crystal	symmetry	case	theory	remark	result
low-density amorphous InGaZnO₄ (5.53 g/cm³)	-	Zn atom (bonded to 4 O at 1.93 to 2.06 Å), defect-free quenched configuration #1	LAK on r2SCAN geometries	such values missed their lab check; a learned potential made the glass	⁶⁷Zn C_Q -22.3 MHz
otherwise Br-covered Si(001)-2×1	-	reaction SiH2Cl2(g) → SiH2Cl* + Cl* (dissociative adsorption) at the two atoms of one dimer (bare Si and bare Si), 2.36 nm² cell	r2SCAN+rVV10	-	ΔZPE‡ (transition state minus adsorbed state) -0.02 eV; ZPE(TS) − ZPE(separated reactants) 0.00 eV; ΔE_ZPE of adsorption, prior to reaction 0.02 eV; change in zero-point energy from the separated reactants to the product 0.04 eV
bilayer of MoSSe (Se-Mo-S from the bottom) on WSe2 sliding from AbA BcB to AbA CaC stacking	-	site order bottom to top, uppercase = anion, coherently strained layers	DFT-LDA	not checked against measurements; the LDA lacks long-range dispersion	interlayer binding energy (in AbA BcB stacking) 12.51 meV/Å²
Hf interstitial inside the layer of free-standing monolayer 1T-HfS₂	-	-	r2SCAN+rVV10	a further charge may be stable	equilibrium charge state at midgap 2 e
H2S adsorbed on hydroxylated bixbyite In2O3(111), with 3.4 bridging OH per nm²	-	coverage 0.56 per nm², reacted: split into SH (on In) and H (on O), 1 S-H bond opened	RPBE-D3//r2SCAN+rVV10	not checked against measurements; other products may be lower	reaction energy for chemisorption from the gas, with reaction at the surface (negative = exothermic) -1.21 eV
the reaction Ta(NH2)Br2* → TaBr2* + NH2* on N-terminated ε-TaN(10-11)	-	-	harmonic transition-state theory on optB88-vdW//rev-vdW-DF2	the same calculation in rev-vdW-DF2 missed its lab check on barriers	log10 k_fwd (s⁻¹) at 200 °C 4.9; log10 k_fwd (s⁻¹) at 300 °C 6.3; log10 k_fwd (s⁻¹) at 400 °C 7.2; log10 of the reverse rate coefficient in s⁻¹ per surface site at 300 °C, for unit coverages of the reacting species 4.4
rutile TiO2 with 1 Ba for Ti and 2 Ta for Ti in 8 formula units	-	lowest arrangement found, stress-free, space group Cm, the ideal rutile cell's axes a ≤ b, single domain at 0 K and fixed strain	r2SCAN+rVV10 with PBEsol's Born charges and ε∞	this method missed its lab check; the rutile cell is probably only metastable; the rutile cell is partly reconstructed; undoped rutile TiO2 comes out much too soft	c-axis large-signal dielectric constant κ for a ±1 MV/cm field swing 29.7; induced polarization P_ind at E = 1 MV/cm (along c, stiffer polarity) 2.50 μC/cm2; volumetric energy density stored at a c-axis bias of 1 MV/cm of the stiffer polarity 1.24 J/cm³; field-induced polarization at 1 MV/cm along c (softer field polarity) 2.59 μC/cm2; c-axis energy storage density (ESD) at 1 MV/cm for the softer polarity 1.30 J/cm³
Cl_ad on the (100) face of Rh	-	chlorine in the energetically favored site, area density 1.7 nm⁻²	BEEF-vdW on rescaled rev-vdW-DF2 geometries	the same calculation in rev-vdW-DF2 missed its lab check on pure metals	adsorption energy (Cl taken from gaseous HCl minus ½ H2, negative if exothermic) -1.25 eV
4H-silicon carbide	P6₃mc, no. 186	B interstitial defect (Bᵢ), 4H polytype, charge +2, spin 1/2, about C3v symmetry, nucleus: Si with 4 C at 1.88 to 1.91 Å, 3.93 Å from the atom with the most spin, mean of 3 alike	DD-PBE0 on HSE06 geometries	-	atomic spin population (Voronoi partitioning) 0.004 electrons
Ta adatom on freestanding h-BN monolayer with one B vacancy and 3 O substituents on its rim	-	adatom at its adsorption site, supercell with 71 sheet atoms	HSE06+rVV10 on r2SCAN+rVV10 geometries	-	highest occupied level relative to vacuum on the atom side -3.93 eV; E_LUMO − E_vac (atom side) -2.02 eV
AlN(0001) with OH (θ = 0.75) and H₂O (θ = 0.25) coadsorbed on separate surface Al atoms	-	etch step *Al + *OH + HF(g) → *Al-F + H2O(g) (HF turning OH into H2O), A = 1.00 nm² per surface cell	transition-state theory on rev-vdW-DF2//r2SCAN+rVV10	not checked against measurements; other bonds change too; the polar slab has an unscreened field; the surface is metastable, as it has a lower form	log10 of the rate coefficient in s⁻¹ for crossing the activation barrier from the adsorbed state, 25 °C 2.3; log10 of the rate coefficient in s⁻¹ for crossing the activation barrier from the adsorbed state, 250 °C 6.5; log10 of the rate coefficient in s⁻¹ for crossing the activation barrier from the adsorbed state, 600 °C 8.7
Cu(111) (clean surface)	-	Co(CO)3(NO) adsorbed, surface cell area 0.88 nm², p = 10 Pa	transition-state theory on r2SCAN+rVV10	-	common logarithm of the fraction of sites occupied by the intact molecule at equilibrium at 250 °C, disregarding reactions -3.7
H interstitial close to the Si(001)/Si₃N₄ interface	-	0.3 Å into the Si from interface 2, bonded to 1 N at charge +1, bonded to 1 N at charge -1	DFT (r2SCAN)	one site in one model; shallow levels aren't counted; the H stays a proton, with its electrons on the stack's own atoms	energetically favored charge state with E_F at the VBM of silicon 1 e; equilibrium charge state at E_F = E_C in Si 0.00 e
ZrO₂:Al (6.25 cat%) in the monoclinic P21/c phase with compensating V_O on 1.56% of sites	-	in-plane lattice fixed to the polar phase's (001) plane at +1% biaxial strain, most stable orientation of this phase, one Zr₃₀Al₂O₆₃ special quasirandom structure	r2SCAN+rVV10	-	volume/cation 34.52 Å³; average biaxial film stress σ_f (compressive negative) -3.2 GPa
the reaction SiIOC(CH3)(CHC(CH3)(O))* → SiOC(CH3)(CHC(CH3)(O))* + I* on Ru/Si-terminated CsCl-type RuSi(110)	-	-	harmonic transition-state theory on RPBE//rev-vdW-DF2	-	log10 k_fwd (s⁻¹) at 200 °C 3.5; log10 k_fwd (s⁻¹) at 300 °C 4.9; log10 k_fwd (s⁻¹) at 400 °C 5.9; log10 of the reverse rate coefficient in s⁻¹ per surface site at 300 °C, for unit coverages of the reacting species 1.3
amorphous HfO₂ with 6.7 OH/nm²	-	tetrakis(dimethylamido)hafnium adsorbed on a full inhibitor layer of butylamine (bound by BuNH2 + OH* → C4H10N* + H2O; 4.2 per nm²), less one molecule per cell,, surface cell area 1.19 nm², p = 10 Pa	transition-state theory on rev-vdW-DF2//r2SCAN+rVV10	not checked against measurements; one patch of a glass that a learned potential made; the adsorbed precursor has a lower state, perhaps behind a barrier; with estimated vibrations	common logarithm of the fraction of sites occupied by the intact molecule at equilibrium at 250 °C, disregarding reactions -8.8
surface reaction of acac ligands with adsorbed CH₃OH to adsorbed Hacac and CH₃O on Mo(110)	-	Hacac: acetylacetone (enol), acac: acetylacetonate	harmonic transition-state theory on r2SCAN+rVV10//rev-vdW-DF2	the same calculation in rev-vdW-DF2 missed its lab check on barriers	log10 of the reverse rate coefficient in s⁻¹ per surface site at 300 °C, for unit coverages of the reacting species 8.4
amorphous SiO₂ with 4.1 OH/nm²	-	reaction [C2H3O2]* + Ru(acac)2(CO)2 → [C2H3O2]Ru(acac)2(CO)* + CO (Ru(acac)2(CO)2 = bis(acetylacetonato)dicarbonylruthenium) at a full inhibitor layer of acetic acid (bound by AcOH + OH* → C2H3O2* + H2O; 3.4 per nm²), slab cell with a surface area of 1.45 nm²	ωB97M-V//r2SCAN+rVV10	not checked against measurements; an unconfirmed saddle; one patch of a glass that a learned potential made; the slab has a lower form	transition-state energy relative to the separated reactants 0.92 eV
barium-doped HfO₂ in the polar Pca2_1 phase, Ba on 3.12% of cation sites with compensating V_O on 1.56% of O sites	-	in-plane lattice fixed to the polar phase's (001) plane at +1% biaxial strain, most stable orientation of this phase, one Hf₃₁BaO₆₃ special quasirandom structure	r2SCAN+rVV10	-	effective number of nearest neighbors of Ba 6.9; mean Ba bond length 2.595 Å; effective number of nearest neighbors of Hf 6.6; mean Hf bond length 2.131 Å; effective number of nearest neighbors of O 3.3; mean O bond length 2.131 Å
O-substituted wurtzite GaN (anion-site fraction 6.25%) with compensating cation vacancies (cation-site fraction 2.08%)	-	Ga₄₇N₄₅O₃ cell relaxed to zero stress, spatially uniform P reversal passing through the layered hexagonal configuration	DFT-LDA	the same calculation in r2SCAN+rVV10 missed its lab check; real films switch at far lower fields	E_c (intrinsic, max. path slope, forward) 40.8 MV/cm; backward intrinsic coercive field (maximum-slope estimate from the switching path) 40.7 MV/cm
L12 scandium trialuminide	-	Sc-site Rh (RhSc)	DFT (PBEsol)	not checked against measurements	lowest eigenvalue of the elastic dipole tensor (positive for lattice expansion) -3.7 eV; second-largest principal component of the elastic dipole tensor (positive if the defect expands the lattice) -3.7 eV; P_1 (elastic dipole principal values ordered P_1 ≥ P_2 ≥ P_3, positive for dilatation of the crystal) 1.1 eV
amorphous In-Ga-Zn oxide (In:Ga:Zn = 4:1:1)	-	In atom (neighbours O at 2.06, 2.25, 2.26, 2.27 and 2.29 Å; H at 1.83 Å; nearest metal Zn at 3.12 Å; 1.83 Å from the defect) at interstitial H (charge -1; as H on metal; nearest metals In at 1.8 Å, In at 2.0 Å, In at 2.9 Å, In at 3.0 Å and Ga at 3.0 Å)	DFT (r2SCAN)	not checked against measurements; a learned potential made the glass; usually not the lowest form at this charge; without the cell's charged background, about 0.2 eV higher per unit of positive charge; with the core hole its sign may differ	initial-state chemical shift of the In 1s binding energy from its mean in the defect-free film -0.12 eV; initial-state ΔBE(In 1s) vs. the same atom without the defect -0.22 eV
amorphous indium zinc oxide with an atomic In:Zn ratio of 1:3	-	Zn atom (bonded to 4 O; 3.35 Å from the defect) (the lower in coupling of 2 such) at an O vacancy holding one H (charge +1; as H on metal; the missing O was bonded to 4 Zn; nearest metals Zn at 1.7 Å, Zn at 2.0 Å, Zn at 2.4 Å, Zn at 2.6 Å and Zn at 3.4 Å)	LAK on r2SCAN geometries	such values missed their lab check; a learned potential made the glass; includes a lasting rearrangement of the glass	⁶⁷Zn C_Q 12.3 MHz
SiBr adsorbate on the silicon-terminated (111) face of C54-structured TiSi₂ already covered by 17.6 additional silicon atoms per square nanometer	-	lateral cell area: 1.36 nm²	optB88-vdW//rev-vdW-DF2	the same calculation in rev-vdW-DF2 missed its lab check on clean surfaces; the surface itself rearranges; the layer rearranges into a lower form than its reference; the layer has a lower arrangement that the search missed; the search may have missed a lower arrangement of the layer	formation energy (gas-phase references: SiH₄, HBr, H₂) -2.02 eV; ΔE_ads relative to the clean surface (positive = weaker adsorption) -1.06 eV